Q: What does EAM (force field) give for Mo2Ag2CuAl3 (P4mm)?
A: The shear modulus (VRH average) is 31.30 GPa, the Young's modulus (Voigt–Reuss–Hill average) is 84.67 GPa, the stiffness matrix element C11 is 121.9 GPa, the stiffness matrix element C12 is 87.71 GPa, the stiffness matrix element C13 is 82.32 GPa and the stiffness matrix element C33 is 114.9 GPa.